Calculated properties

WFeIr2 (I4/mmm), (100) surface, 5.7 Å film | r2SCAN | electron work function 4.98 eV
PdTe4Y5, (110)-oriented film, film thickness ~13 Å, plane indexed on the ordered lattice | r2SCAN | electron work function 3.37 eV
Sr4RhPt (C2/c), (001) surface, 8.3 Å film | vdW-DF2 | electron work function 3.06 eV
Ge3Pd2 (Pnma, #62), (0 0 1) surface plane, 12.6 Å thick film | r2SCAN | electron work function 4.60 eV
CaPd2Sn (P63/mmc, #194), (10-10) surface plane, 7.9 Å thick film | r²SCAN+D3(BJ)-ATM | electron work function 3.46 eV
FeSc4Zn3 (P4/mmm, #123), (1 1 0) surface plane, 6.8 Å thick film | PBEsol | electron work function 3.85 eV
MoNbW2 (Immm, #71), (0 1 0) surface plane, 4.5 Å thick film | AM05 | electron work function 4.19 eV
Al3Ca3IrSi2 (P-62m, #189), (10-10) surface plane, 5.9 Å thick film | HSE06 | electron work function 3.33 eV
Zr4GeSi (P4/mcc), (101) surface, 4.1 Å film | HSE06 | electron work function 3.53 eV
NbS6Sn2, Vac_{Nb}^× defect in a sheet, supercell of 36 atoms | r²SCAN+D3(BJ)-ATM | electron work function 6.64 eV
Hf2Si2Ta (P4/mbm, #127), (1 0 0) surface plane, 10.2 Å thick film | r2SCAN | electron work function 3.98 eV
Sb3Ti5 (I4/mcm, #140), (1 0 1) surface plane, 12.0 Å thick film | HSE06 | electron work function 4.02 eV